DFT results

DFT-HSE06 predicts that Al on Ga's site with added F near the interface of amorphous Al2O3 on amorphous InGaZnO4 (0.4 Å into the amorphous InGaZnO4 from interface 1) (remark: one site in one model; includes a wider rearrangement of the stack; not checked against measurements) has a binding energy (positive if bound) relative to interstitial F 6.3 Å into the amorphous InGaZnO4, Fermi level at the VBM of amorphous InGaZnO4 of 5.24 eV and a binding energy (positive if bound) relative to interstitial F 6.3 Å into the amorphous InGaZnO4, Fermi level at mid-gap of amorphous InGaZnO4 of 1.31 eV.